DFT results

| compound | system | method | remark | quadrupole coupling C_Q of ¹⁷O [MHz] | field-gradient asymmetry η |
|---|---|---|---|---|---|
| reduced-density amorphous InGaZnO4 (ρ = 4.75 g cm⁻³) | O atom (neighbours Zn at 1.82 Å (which has 3 O), Ga at 1.84 Å (4 O), Zn at 1.94 Å (4 O); 2.92 Å from the defect) at an O vacancy holding one H (charge -1; as H on metal; the missing O was bonded to 1 Ga and 2 Zn; nearest metals Ga at 1.8 Å, Zn at 2.3 Å, Zn at 2.7 Å, In at 3.1 Å and Ga at 3.8 Å) | LAK on r2SCAN geometries | such values missed their lab check; a learned potential made the glass; metals trap two of the electrons, and in HSE06 such forms are almost never as stable as charge +1 | 4.15 | 0.47 |